TaSi2 (No. 151), Ag-on-Ta substitution, 1 in every 9 substituted by r²SCAN-L => D(E) averaged from about 0.4 eV below to about 0.4 eV above E_F 0.310 states/eV per atom
Nb2TiC3 (No. 12), neutral vacant C site (site 1 of 2), supercell size: 36 atoms by r2SCAN => D(E) averaged from about 0.4 eV below to about 0.4 eV above E_F 0.298 states/eV per atom
Al (No. 213), substitutional Zn (site 1 of 2), 1 in every 40 substituted by HSE06 (remark: doubtful) => D(E) averaged from about 0.4 eV below to about 0.4 eV above E_F 0.339 states/eV per atom
Nb8Fe2PdSb4 (No. 5), Ti-on-Nb substitution, 1 in every 16 substituted by HSE06 => D(E) averaged from about 0.4 eV below to about 0.4 eV above E_F 0.426 states/eV per atom
Ba4CaInAl5 (P-6m2), Hg substituting for Al (4-fold site), 1 in 20 by PBEsol => D(E) averaged from about 0.4 eV below to about 0.4 eV above E_F 0.645 states/eV per atom
SrCaIrPtSn4 (No. 38) by HSE06 => D(E) averaged from about 0.4 eV below to about 0.4 eV above E_F 0.299 states/eV per atom, energy of mixing ΔE_mix (reference states: Sr2IrPtSn4 and Ca2IrPtSn4, both in space group Amm2) 4.734 meV/atom
BaMg2Ge2 (No. 139), Sn-on-Mg substitution, 1 in every 10 substituted by PBEsol => D(E) averaged from about 0.4 eV below to about 0.4 eV above E_F 0.402 states/eV per atom
Sc2HfZn6 (No. 191), neutral Sc on the Zn site, supercell size: 27 atoms by r2SCAN => D(E) averaged from about 0.4 eV below to about 0.4 eV above E_F 0.553 states/eV per atom